Simulation summary

a-InGaZnO4 at a low density of 5.24 g/cm³, In atom (neighbours O at 2.07, 2.13, 2.15, 2.16 and 2.21 Å; nearest metal Ga at 3.18 Å; 4.75 Å from the defect) at an O vacancy (charge +1; the missing O was bonded to 2 Ga and 1 Zn; nearest metals Ga at 1.8 Å, Ga at 1.8 Å, Zn at 2.1 Å, Zn at 2.9 Å and Zn at 3.6 Å) by DFT (r2SCAN) (remark: not checked against measurements; a learned potential made the glass; the structure isn't a minimum in HSE06; this method's Ga and In couplings were 30 to 70% too small in two measured radicals; the isotropic part lacks core polarization; this form is never the stable one in HSE06) → ¹¹⁵In isotropic hyperfine coupling constant 69.0 MHz, principal value of A(¹¹⁵In) with the smallest magnitude 67.8 MHz, principal value of A(¹¹⁵In) with the second-largest magnitude 68.0 MHz, ¹¹⁵In hyperfine coupling tensor principal component (largest in magnitude) 71.2 MHz